{"compound": "Ti2CN", "space_group": "P4/mmm, tetragonal", "system": "at 300 K", "method": "r²SCAN", "remark": "metallic, and in good metals electrons carry most of the heat; the lattice part leaves out scattering by electrons, so may be too high", "electronic contribution to the thermal conductivity at 300 K (Wiedemann–Franz law) [W/(m·K)]": 48, "phonon thermal conductivity along the a axis [W/(m·K)]": 37, "lattice thermal conductivity along the b axis [W/(m·K)]": 37, "lattice thermal conductivity κl in the c direction [W/(m·K)]": 36}